Simulation summary

| Crystal | Space group | Theory | Remark | Result |
|---|---|---|---|---|
| Sn<sub>3</sub>CdZnO<sub>8</sub> | #8 | r²SCAN | - | frequency of the highest optical mode at Γ in the computed cell 671.4 1/cm |
| Mg4NiRh | P2/m | SevenNet-l3i5 (machine-learned potential) | doubtful: it relaxed to a cell whose proportions differ from the given one's by over 8% | frequency of the highest optical mode at Γ in the computed cell 294.1 1/cm; mixing enthalpy with respect to I4/mmm Mg<sub>2</sub>Rh and I4/mmm Mg<sub>2</sub>Ni -1.564 meV atom⁻¹ |
| In2BiSbS2 | Cm | PET-OMat-S+D3(BJ) (machine-learned potential) | - | frequency of the highest optical mode at Γ in the computed cell 268.1 1/cm; mixing enthalpy with respect to C2/m InSbS and C2/m InBiS 0.491 meV atom⁻¹ |
| BiSb<sub>3</sub>Te<sub>6</sub> | #8 | PET-OMAD-S+D3(BJ) (machine-learned potential) | - | frequency of the highest optical mode at Γ in the computed cell 167.6 1/cm; mixing enthalpy with respect to R3m Bi<sub>2</sub>Te<sub>3</sub> and R3m Sb<sub>2</sub>Te<sub>3</sub> 0.051 meV atom⁻¹ |
| ZrSn3O8 | Cm | r²SCAN | - | frequency of the highest optical mode at Γ in the computed cell 873.4 1/cm; mixing enthalpy with respect to C2/m SnO<sub>2</sub> and C2/m ZrO<sub>2</sub> -1.942 meV atom⁻¹ |
| Ti3AlN | Pm-3m | PET-OMAD-S (machine-learned potential) | - | frequency of the highest optical mode at Γ in the computed cell 665.7 1/cm |
| MgCaTe<sub>2</sub> | #123 | r²SCAN | - | frequency of the highest optical mode at Γ in the computed cell 205.7 1/cm; mixing enthalpy with respect to Fm-3m CaTe and Fm-3m MgTe 55.04 meV atom⁻¹ |
| gallium monobromide | #63 | rVV10 | - | frequency of the highest optical mode at Γ in the computed cell 292.6 1/cm |